Simulation summary

tetragonal Pt2ZrY in #123 | HSE06 (remark: doubtful: it includes the strain energy of another functional's geometry) | heat of formation: -1.2 eV per atom
monoclinic GaCuKF6 in #5 | r2SCAN | reflectance at 589 nm: 3.401 % | real part of the complex refractive index at 589 nm: 1.452 | extinction coefficient at 589 nm: 0.000 | real part of the complex refractive index at 193 nm: 1.456 | extinction coefficient at 193 nm: 0.038
trigonal strontium metatantalate in #162, under biaxial strain of +2.4% in the (10-10) plane, other dimensions fixed | MACE-MPA-0+D3(BJ) (machine-learned potential) | strain energy Es: 11.58 meV atom⁻¹ | mean in-plane stress (negative in compression): 4.998 GPa
Sr4Ag3Sn in Pmm2, +1% biaxial strain in the (001) plane | r2SCAN | a-axis length: 4.568 Å | cell length b: 4.882 Å | c lattice constant: 11.86 Å | mass per unit volume: 4.976 g/cc | mean nearest-neighbour distance: 3.138 Å | min. Sn–1NN distance: 2.952 Å
orthorhombic lead scandium tantalate in #25, same cell size and shape as Pb2FeTaO6 | GW (G0W0 from r²SCAN) | computed minimum direct band gap: 3.538 eV
triclinic PdCo3Fe in #1, P1-type ordering | HSE12 | D(E) averaged from about 0.4 eV below to about 0.4 eV above EF: 0.223 states/eV per atom | spin polarisation near the Fermi level: -13.90 % | maximum local spin moment: 3.408 μ_B
rhombohedral La2SiBr2 in #166 | r²SCAN+D3(BJ) | V/N: 33 Å^3/atom
cubic aluminum monotelluride in #225, same cell size and shape as InTe | WC+SOC | D(E) averaged from about 0.2 eV below to about 0.2 eV above EF: 0.530 states/eV per atom | mean Fermi speed: 8.461 10⁵ m/s
tetragonal Mo8Ta in #139 | PBEsol | heat of formation: -0.1 eV per atom
WMoPd4 in P4/mmm | r2SCAN | a-axis length: 2.752 Å | c lattice constant: 11.93 Å | mass per unit volume: 12.97 g/cc | mean nearest-neighbour distance: 2.745 Å
post-perovskite magnesium metagermanate in #63, (100) plane strained biaxially by +2% | HSE06 | E_onset (α = 10 μm⁻¹): 5.821 eV | reflectance at 589 nm: 9.003 % | real part of the complex refractive index at 589 nm: 1.857 | extinction coefficient at 589 nm: 0.000 | real part of the complex refractive index at 193 nm: 2.075 | extinction coefficient at 193 nm: 0.222 [lab value: unstrained MgGeO3 (phase not stated): refractive index 1.741 (at 589 nm, least principal value)]
monoclinic Cu2Cd3Ca2 in #12 | r2SCAN | D(E) averaged from about 0.2 eV below to about 0.2 eV above EF: 0.431 states/eV per atom
tetragonal magnesium boron nitride in #123 | SOGGA11 | c44: 12.84 GPa | νH: 0.338 | polycrystalline longitudinal sound velocity: 7.869 km s⁻¹ | shear sound speed (polycrystalline): 3.895 km s⁻¹ | elastic-constant Debye temperature TD: 591.2 K
BaSiO3 in R-3m, +1.5% biaxial strain in the (0001) plane | PBEsol | directional harmonic mean hole mass ⟨1/mh*⟩⁻¹: 1.761 m0 | mean in-plane stress (negative in compression): 4.982 GPa
cubic AlZnCuSc in #216 | WC | D(E) averaged from about 0.2 eV below to about 0.2 eV above EF: 0.290 states/eV per atom | mean Fermi speed: 8.044 10⁵ m/s
tetragonal Co4MnGe6 in #121 | r2SCAN | bulk modulus B: 146 GPa